Simulation summary

Within PBEsol at r²SCAN's lattice, an interstitial hydrogen atom next to a substitutional sulfur impurity at the oxygen site in β-Ga₂O₃ [C2/m, No. 12] (C1-symmetric defect at the 3-fold O site, q = +1) (remark: the structure may be metastable in r2SCAN) is found to have a bond length r(H–O) in the defect centre of 0.997 Å and a H...O separation between the hydrogen of the defect and the closest acceptor it points towards of 2.436 Å. Within PBEsol at r²SCAN's lattice, interstitial oxygen next to an interstitial hydrogen atom in alpha-Al₂O₃ [R3̄c, No. 167] (charge state +1, C1 symmetry) is found to have a shortest H–O bond length at the defect (80-site supercell, single k-point) of 1.096 Å, a hydrogen–oxygen contact distance to the closest acceptor in front of the defect's H (supercell of 80 sites, single-k-point sampling) of 1.29 Å and an O–H bond length (2nd shortest at the defect, 80-site supercell, single k-point) of 1.290 Å. Cu on Zn's site next to interstitial H in wurtzite ZnO [P63mc] (charge +1, Cs symmetry) was studied in PBEsol at r²SCAN's lattice, where its bond length r(H–O) in the defect centre equals 0.989 Å and its H...O separation between the hydrogen of the defect and the closest acceptor it points towards equals 2.505 Å. An interstitial hydrogen atom in rutile TiO₂ (Cs-symmetric defect, net charge +1) was studied in RPBE at r²SCAN's lattice (remark: the perfect host has unstable modes in r2SCAN), where its bond length r(H–O) in the defect centre equals 0.983 Å and its H...O separation between the hydrogen of the defect and the closest acceptor it points towards equals 2.069 Å. An interstitial hydrogen atom next to a substitutional barium impurity at the hafnium site in baddeleyite-type HfO₂ (charge state -1, C1 symmetry) was studied in r²SCAN, where its bond length r(H–O) in the defect centre equals 0.974 Å, its H...O separation between the hydrogen of the defect and the closest acceptor it points towards equals 1.897 Å and its total spin magnetic moment equals 0 μB. An interstitial hydrogen atom next to an interstitial fluorine atom in bixbyite In₂O₃ (charge state 0, C1 symmetry) was studied in PBEsol at r²SCAN's lattice, where its bond length r(H–O) in the defect centre equals 0.997 Å, its H...O separation between the hydrogen of the defect and the closest acceptor it points towards equals 1.881 Å and its average F–In bond length over 2 bonds to the defect F equals 2.148 Å. An interstitial hydrogen atom next to a substitutional zirconium impurity at the silicon site in α-quartz SiO₂ [P3₂21, No. 154] (charge state +1, C1 symmetry) was studied in r²SCAN, where its bond length r(H–O) in the defect centre equals 0.991 Å, its H...O separation between the hydrogen of the defect and the closest acceptor it points towards equals 1.939 Å and its total spin magnetic moment equals 0 μB. Within RPBE at r²SCAN's lattice, an interstitial hydrogen atom next to a substitutional boron impurity at the magnesium site in B1 MgO (Cs-symmetric defect, net charge +2) is found to have a bond length r(H–O) in the defect centre of 0.983 Å, a H...O separation between the hydrogen of the defect and the closest acceptor it points towards of 2.269 Å and an average B–O bond length over 3 bonds to the defect B of 1.411 Å. Within PBEsol at r²SCAN's lattice, an interstitial hydrogen atom next to a substitutional aluminum impurity at the zirconium site in monoclinic ZrO₂ [P2₁/c, No. 14] (charge state 0, C1 symmetry) is found to have a d(H–O) at the defect (72-atom host supercell, 1 k-point) of 0.986 Å, a hydrogen–oxygen contact distance to the closest acceptor in front of the defect's H (supercell of 72 sites, single-k-point sampling) of 2.097 Å and an average Al–O bond length (3 bonds of the defect Al, 72-site supercell, single k-point) of 1.919 Å. Interstitial H in hexagonal La2O3 [P-3m1] (charge +1, Cs symmetry) was studied in PBEsol at r²SCAN's lattice (remark: the structure may be metastable in r2SCAN), where its bond length r(H–O) in the defect centre equals 0.994 Å and its H...O separation between the hydrogen of the defect and the closest acceptor it points towards equals 1.917 Å. Within RPBE at r²SCAN's lattice, Y on Hf's site next to interstitial H in HfZrO4 [Pc] (polar orthorhombic phase, Hf and Zr in alternate (001) planes, charge 0, C1 symmetry) is found to have a bond length r(H–O) in the defect centre of 0.979 Å and a H...O separation between the hydrogen of the defect and the closest acceptor it points towards of 1.949 Å. Interstitial oxygen next to an interstitial hydrogen atom in InGaZnO₄ [P2/m, No. 10] (Ga/Zn row ordering, q = +1, point group C1) was studied in HSE06 at r²SCAN's lattice, where its bond length r(H–O) in the defect centre equals 0.984 Å, its H...O separation between the hydrogen of the defect and the closest acceptor it points towards equals 1.758 Å and its bond length r(O–O) in the defect center equals 1.420 Å. An interstitial hydrogen atom next to a silicon vacancy defect in Si₂N₂O [Cmc2₁, No. 36] (charge state -3, C1 symmetry) was studied in HSE06 at r²SCAN's lattice, where its bond length r(H–O) in the defect centre equals 0.992 Å and its H...N separation between the hydrogen of the defect and the closest acceptor it points towards equals 1.916 Å. Within HSE06 at r²SCAN's lattice, an interstitial hydrogen atom next to a substitutional indium impurity at the tin site in rutile SnO₂ [P4₂/mnm, No. 136] (charge state 0, C1 symmetry) is found to have a bond length r(H–O) in the defect centre of 0.978 Å and a H...O separation between the hydrogen of the defect and the closest acceptor it points towards of 2.093 Å. Si on Hf's site next to interstitial H in HfSiO4 [I41/amd] (charge +1, C1 symmetry) was studied in RPBE at r²SCAN's lattice, where its bond length r(H–O) in the defect centre equals 1.011 Å and its H...O separation between the hydrogen of the defect and the closest acceptor it points towards equals 1.665 Å.